Compound  Space group  Functional  Unit-cell parameter a [Å]  Cell length c [Å]  Density ρ [g cm⁻³]  Mean nearest-neighbour distance [Å]  min. internuclear distance [Å]
hexagonal TiTaSi2  P-6m2  DFT-PBEsol  2.907  8.265  7.823  2.648  2.633